With r2SCAN meta-GGA, we obtain for the (101) surface of Na2MgCl4 (Pbam) a surface formation energy of 0.27 J m-2. Calculations on the (104) surface plane of BaPd₂InSn (#129) with r2SCAN meta-GGA yield a surface formation energy of 0.77 J m-2. Calculations on the (010) surface plane of fergusonite yttrium orthoniobate with r2SCAN meta-GGA yield a surface formation energy of 0.80 J m-2. Calculations on the (111) surface of Ni2O(SO4) (I41/amd) with r²SCAN+U (remark: may be polar) yield a surface formation energy of 0.99 J m-2.